At the MS1 level, a neutral Y self-interstitial in YPd4P2 [P42/mnm] (28-atom cell, from the pure elements) (remark: doubtful: it includes the strain energy of another functional's geometry) shows a defect formation energy of 3.20 eV.
At the MS0 level, a neutral missing O atom (site 2 of 2) in Ba2RuAlO6 [R-3m] (40-atom cell, from the pure elements) (remark: not the ground state; doubtful: it includes the strain energy of another functional's geometry) shows a defect formation energy of 3.37 eV.
At the GGA-PBEsol level, a neutral missing Ga atom (site 3 of 4) in Ga3AsSb2 [Pmm2] (24-atom cell, from the pure elements) (remark: doubtful) shows a defect formation energy of 2.25 eV.
According to DFT-LDA, a neutral Sb vacancy (site 2 of 2) in Ga3PSb2 [R3] (24-atom cell, from the pure elements) (remark: doubtful: it includes the strain energy of another functional's geometry) has a defect formation energy of 2.30 eV.
According to rev-vdW-DF2, a neutral Ca self-interstitial in CaCuSn [P31m] (27-atom cell, from the pure elements) (remark: doubtful: it includes the strain energy of another functional's geometry) has a defect formation energy of 2.39 eV.
At the optB86b-vdW level, a neutral missing Ti atom in Ti6Ir7Al16 [Fm-3m] (29-atom cell, from the pure elements) (remark: doubtful: it includes the strain energy of another functional's geometry) shows a defect formation energy of 2.52 eV.
At the r2SCAN+D3(BJ)-ATM level, a neutral Al vacancy (site 1 of 6) in Al6P3As2Sb [Cm] (36-atom cell, from the pure elements) shows a defect formation energy of 3.72 eV.
At the BEEF-vdW level, a neutral missing Zr atom in ZrCo4P2 [P42/mnm] (28-atom cell, from the pure elements) (remark: doubtful: it includes the strain energy of another functional's geometry) shows a defect formation energy of 3.54 eV.
At the DFT-LDA level, a neutral missing Tc atom (6-fold site) in C14 Laves phase ScTc2 [P63/mmc] (36-atom cell, Sc-rich) (remark: doubtful: it includes the strain energy of another functional's geometry) shows a defect formation energy of 2.65 eV.
At the r²SCAN level, a neutral missing Zr atom (site 2 of 2) in Zr3Pd3Zn2Al [Amm2] (27-atom cell, from the pure elements) shows a defect formation energy of 3.07 eV.
At the GGA-PBEsol level, a neutral Sc-on-Y antisite in YSc2AlN4 [R-3m] (32-atom cell, from the pure elements) shows a defect formation energy of -0.77 eV.
According to r²SCAN, a neutral Si-on-Rh antisite (5-fold site) in SrRh6Ge3Si [P-6m2] (33-atom cell, from the pure elements) has a defect formation energy of 1.72 eV.